formula & case & theory & remark & outgoing kinetic energy of the scattered hydrogen projectile [eV] & kinetic energy of reflected hydrogen normalised to its impact energy (E/E$_{0}$) [%] & θ$_{f}$ (scattered H, from normal) [degrees] & scattering angle of reflected H relative to the incident direction [degrees] \\
\hline
CH$_{3}$-functionalized amorphous SiO$_{2}$ (4.1 Si-CH$_{3}$ per nm²) & one impact of a neutral 5 eV H atom, incident along the normal, aimed at a point 0.1 Å from the highest Si atom, on a line that passes 1.28 Å from H 1.7 Å above the top and 1.40 Å from C 0.8 Å above the top, slab at 0 K & r2SCAN molecular dynamics & not checked against measurements; one trajectory, not a mean; a learned potential made the glass & 4.45 & 89.0 & 43 & 137 \\